a single Rh adatom on bare ZrN(100) | transition-state theory on RPBE with r²SCAN+rVV10's prefactor (remark: the same calculation in r2SCAN+rVV10 missed its lab check on barriers; the program warned about an electronic state) | k_hop per path along the easiest direction (T = 25 °C): 0.17 s⁻¹ | k_hop per path along the easiest direction (T = 100 °C): 69 s⁻¹ | k_hop per path along the easiest direction (T = 250 °C): 63000 s⁻¹ | k_hop per path along the easiest direction (T = 400 °C): 2.8e+06 s⁻¹
isolated Ru adatom on Cu(110) under 3% biaxial compressive strain | transition-state theory on r²SCAN+rVV10 (remark: not checked against measurements; the adatom is metastable, as it's lower once it enters or rearranges the surface) | k_hop per path along the easiest direction (T = 25 °C): 140000 s⁻¹ | k_hop per path along the easiest direction (T = 100 °C): 4e+06 s⁻¹ | k_hop per path along the easiest direction (T = 250 °C): 1.9e+08 s⁻¹ | k_hop per path along the easiest direction (T = 400 °C): 1.6e+09 s⁻¹
a single Cu adatom on Ta(110) with Ge in a quarter of its top layer | transition-state theory on PBEsol with r²SCAN+rVV10's prefactor (remark: not checked against measurements; the clean slab's structure differs between functionals; the added element's arrangement is assumed) | k_hop per path along the easiest direction (T = 25 °C): 8300 s⁻¹ | k_hop per path along the easiest direction (T = 100 °C): 460000 s⁻¹ | k_hop per path along the easiest direction (T = 250 °C): 4.4e+07 s⁻¹ | k_hop per path along the easiest direction (T = 400 °C): 5.5e+08 s⁻¹
Ag/Ru(0001) (single adatom, 1 ML H in fcc hollows) | transition-state theory on RPBE with r²SCAN+rVV10's prefactor (remark: the same calculation in r2SCAN+rVV10 missed its lab check on barriers) | k_hop per path along the easiest direction (T = 25 °C): 8.3e+08 s⁻¹ | k_hop per path along the easiest direction (T = 100 °C): 3.6e+09 s⁻¹ | k_hop per path along the easiest direction (T = 250 °C): 2e+10 s⁻¹ | k_hop per path along the easiest direction (T = 400 °C): 5e+10 s⁻¹
Rh(111) with a single Rh adatom | transition-state theory on PBEsol (remark: the same calculation in r2SCAN+rVV10 missed its lab check on barriers; functionals disagree on its spin) | k_hop per path along the easiest direction (T = 25 °C): 7.8e+09 s⁻¹ | k_hop per path along the easiest direction (T = 100 °C): 2.4e+10 s⁻¹ | k_hop per path along the easiest direction (T = 250 °C): 8.6e+10 s⁻¹
individual nitrogen atom on otherwise adsorbate-free W₂N(001) with a tetragonal β-Mo₂N-type lattice | transition-state theory on RPBE with rev-vdW-DF2's prefactor (remark: the same calculation in r2SCAN+rVV10 missed its lab check on barriers; the adatom is metastable, as it's lower once it enters or rearranges the surface; the surface is metastable, as it has a lower form) | k_hop per path along the easiest direction (T = 25 °C): 4000 s⁻¹ | k_hop per path along the easiest direction (T = 100 °C): 320000 s⁻¹ | k_hop per path along the easiest direction (T = 250 °C): 4.8e+07 s⁻¹ | k_hop per path along the easiest direction (T = 400 °C): 7.7e+08 s⁻¹
a single Pd adatom on one layer of pseudomorphic Pd on W(110) | transition-state theory on RPBE with r²SCAN+rVV10's prefactor (remark: not checked against measurements; the added element's arrangement is assumed) | k_hop per path along the easiest direction (T = 25 °C): 9.2e+07 s⁻¹ | k_hop per path along the easiest direction (T = 100 °C): 6.5e+08 s⁻¹ | k_hop per path along the easiest direction (T = 250 °C): 6.1e+09 s⁻¹ | k_hop per path along the easiest direction (T = 400 °C): 2.1e+10 s⁻¹
Mo adatom on Mo(110), ε_biax = +3% | transition-state theory on r²SCAN+rVV10 (remark: not checked against measurements) | k_hop per path along the easiest direction (T = 25 °C): 110 s⁻¹ | k_hop per path along the easiest direction (T = 100 °C): 13000 s⁻¹ | k_hop per path along the easiest direction (T = 250 °C): 2.7e+06 s⁻¹ | k_hop per path along the easiest direction (T = 400 °C): 5.4e+07 s⁻¹